According to SevenNet-l3i5 (machine-learned potential), a Si dopant on an As site (Si_As) (site 4 of 4) in In2Al3As4Sb [Cm] (substitution level 1/12) has a substitution energy of 1.62 eV.
At the PBE+D3 level, Pb substituting for Bi in Cu2Bi2Al2S3Cl8 [P63/m] (1 in 4) (remark: doubtful: it includes the strain energy of another functional's geometry) shows a substitution energy of -0.32 eV.
According to DFT-r2SCAN, an Al dopant on a Si site (Al_Si) in alpha-WSi2 (substitution level 1/18) (remark: doubtful: it includes the strain energy of another functional's geometry) has a substitution energy of 0.02 eV.
At the DFT-PBEsol level, a Ti dopant on an Al site (Ti_Al) in AlSb [P3m1] (substitution level 1/18) (remark: doubtful) shows a substitution energy of 1.16 eV.
According to PET-MAD-S 1.6 (machine-learned potential), an As dopant on a Sn site (As_Sn) (next to 3 Ge and 1 Sn) in Sn3Ge2Si [P3m1] (substitution level 1/12) has a substitution energy of 0.41 eV.
According to SevenNet-0 (machine-learned potential), a Pb dopant on a Sn site (Pb_Sn) in Nb2CSn MAX phase (substitution level 1/8) has a substitution energy of 0.63 eV.
According to SevenNet-0 (machine-learned potential), an O dopant on a N site (O_N) (site 2 of 6) in InAl2N3 [Cm] (substitution level 1/18) has a substitution energy of -2.97 eV.
At the SevenNet-0 (machine-learned potential) level, a Nb dopant on a Ti site (Nb_Ti) in ZrTiO4 [C2/m] (substitution level 1/6) shows a substitution energy of 1.28 eV.
At the PBE+D3(BJ) level, Hg substituting for In (site 1 of 2) in In2Ga2AlAs5 [Cm] (1 in 6) (remark: doubtful: it includes the strain energy of another functional's geometry) shows a substitution energy of 1.17 eV.
According to PBE+D3(BJ), a Hg dopant on a Ga site (Hg_Ga) in Cu2InGaO4 [P-3m1] (substitution level 1/4) (remark: doubtful: it includes the strain energy of another functional's geometry) has a substitution energy of 4.21 eV.
At the PET-MAD-S 1.6 (machine-learned potential) level, a Ga dopant on a Sn site (Ga_Sn) in ZrSnTe4 [P-3m1] (substitution level 1/4) (remark: doubtful: it includes the strain energy of another functional's geometry) shows a substitution energy of 0.27 eV.
According to DFT-PBEsol, a C dopant on a N site (C_N) in Li4NH [C2/c] (substitution level 1/4) has a substitution energy of 3.95 eV.
According to DFT (LDA), a Ta dopant on a W site (Ta_W) (next to 6 S) in WSeS [P3m1] (substitution level 1/12) (remark: doubtful: it includes the strain energy of another functional's geometry) has a substitution energy of -0.93 eV.
At the LAK level, a Fe dopant on a Co site (Fe_Co) in YCo2Ge2 [I4/mmm] (substitution level 1/10) (remark: doubtful: it includes the strain energy of another functional's geometry) shows a substitution energy of 0.81 eV.
According to vdW-DF-cx, a Ta dopant on a Zr site (Ta_Zr) in Zr2TiSe6 [C2/m] (substitution level 1/6) (remark: doubtful: it includes the strain energy of another functional's geometry) has a substitution energy of 1.95 eV.
At the DFT-r2SCAN level, N substituting for O (next to 2 Ru) in Sr2TiRuO6 [P4/mmm] (1 in 24) shows a substitution energy of 2.21 eV.
According to PET-OMAD-S (machine-learned potential), a Lu dopant on an Y site (Lu_Y) in YRu3AlSi [P-6m2] (substitution level 1/6) has a substitution energy of 0.40 eV.
At the DFT-PBEsol level, Li substituting for Na in NaOH [Pbcm] (1 in 8) shows a substitution energy of -0.35 eV.
At the MACE-MPA-0 (machine-learned potential) level, a P dopant on a Se site (P_Se) in MnSe [R-3m] (substitution level 1/14) shows a substitution energy of 0.46 eV.
At the DFT (LDA) level, a Ge dopant on an As site (Ge_As) (site 5 of 6) in GaB5As6 [Cm] (substitution level 1/18) (remark: doubtful: it includes the strain energy of another functional's geometry) shows a substitution energy of 0.50 eV.
At the DFT (LDA) level, a Bi dopant on a Nb site (Bi_Nb) in NbWS3Se [P3m1] (substitution level 1/4) (remark: doubtful: it includes the strain energy of another functional's geometry) shows a substitution energy of 5.24 eV.
At the DFT-r2SCAN level, a Pb dopant on a Ba site (Pb_Ba) in Ba3W2O9 [R-3c] (substitution level 1/6) (remark: doubtful: it includes the strain energy of another functional's geometry) shows a substitution energy of 4.67 eV.
According to DFT-PBEsol, a Sr dopant on an Y site (Sr_Y) (site 2 of 2) in Y2Sc3GaN6 [P3m1] (substitution level 1/8) has a substitution energy of 3.95 eV.
According to DFT-PBEsol, Mo substituting for V in BVS4 [I-4] (1 in 5) has a substitution energy of 0.89 eV.
According to PET-OMAD-S (machine-learned potential), a W dopant on a Ta site (W_Ta) in Ta2O5 [Cmmm] (substitution level 1/8) has a substitution energy of 2.72 eV.
At the DFT (LDA) level, N substituting for O (site 3 of 6) in Pb3ZrTi2O9 [Cm] (1 in 18) shows a substitution energy of 5.24 eV.
According to MACE-MPA-0+D3(BJ) (machine-learned potential), a Nb dopant on a Zr site (Nb_Zr) in ZrSn2S4Se2 [P3m1] (substitution level 1/4) has a substitution energy of 1.88 eV.
According to DFT-PBEsol, an As dopant on a Ge site (As_Ge) in GeSi3 [Fmm2] (substitution level 1/8) has a substitution energy of 0.27 eV.
According to DFT-PBEsol, an Al dopant on a Si site (Al_Si) (site 3 of 5) in SnSi5C6 [Cm] (substitution level 1/10) has a substitution energy of 1.39 eV.
According to r2SCAN+D4, a Te dopant on a Cl site (Te_Cl) in cubic antiperovskite Na3OCl (substitution level 1/8) has a substitution energy of 3.05 eV.
According to DFT-PBE, N substituting for O in rutile GeO2 [P42/mnm] (1 in 16) has a substitution energy of 4.26 eV.
According to DFT-PBE, an As dopant on a Si site (As_Si) in PdSi [P213] (substitution level 1/16) has a substitution energy of 0.36 eV.